Computed values

At the r2SCAN+rVV10 level, bismuth-doped TiO₂ anatase (2 Bi in place of titanium and 1 vacant oxygen site in 12 formula units) (lowest in energy of the arrangements tried, cell shape and volume relaxed, space group P1, parent anatase cell axes with a ≤ b) (remark: this method missed its lab check; the anatase cell is partly reconstructed) shows a frequency of the soft mode polarized along b of 295 cm⁻¹ and a fractional soft-mode contribution to ε_ion along b of 0.10.